DFT results

Within PBEsol, BaCo₂F₆(112̄0) (space group P3̄1m) (slab thickness = 5.3 Å) is found to have an ionization potential of 5.03 eV.